A surface O atom (bonded to Si, and to C of the adsorbate; 1.8 Å below the adsorbate-free surface's top heavy atom) beside reacted CoCp(CO)2 (inserted into a surface Si-O bond) on dried amorphous SiO2 substrate with exposed, strained silicon sites and 1.4 × 10¹⁴ free OH groups per cm² (coverage 0.69 per nm²) was studied in HSE06 ΔSCF on r2SCAN+rVV10 geometries (remark: its lab check passed, but had no case like this; one small patch, and a learned potential made the glass; the surface is metastable, as it has a lower form; other products may be lower), where its core-level O 1s binding energy (from the vacuum level of the adsorbate-free surface, calibrated to one measured line) equals 538.19 eV and its core-level O 1s binding-energy shift (relative to the substrate's own line) equals 0.03 eV. A surface O atom (bonded to 4 Hf; 3.5 Å below the surface's top heavy atom) of amorphous HfO2 surface at a coverage of 6.7 OH per nm² was studied in PBEsol ΔSCF on r2SCAN+rVV10 geometries (remark: its lab check passed, but had no case like this; one small patch, and a learned potential made the glass), where its core-level O 1s binding energy (from the vacuum level, calibrated to one measured line) equals 534.12 eV and its core-level O 1s binding-energy shift (relative to the substrate's own line) equals -0.39 eV.